DFT results

Crystal; Symmetry; Method; Result
Cs2Pt3S4; Fmmm, No. 69; HSE06; "calculated least direct gap 2.84 eV; density 6.46 g/cm³; energy above competing phases -63 meV/atom"
La3Nb3Mo7S23; C2/m, No. 12; a learned potential, on a structure that the potential relaxed and DFT didn't; "volume by a learned potential, on a structure that it relaxed and DFT didn't 18.76 Å³ per atom; formation energy by a learned potential, on a structure that it relaxed and DFT didn't -1.341 eV per atom; energy above rivals by a learned potential, on a structure that it relaxed and DFT didn't 31 meV per atom"
LiTiF4; I41md, No. 109; r²SCAN+rVV10; volume 11.1 Å³/atom
Cs2NaTmO3; C2/m, No. 12; r2SCAN; "density 5.45 g/cm³; energy above competing phases 115 meV/atom"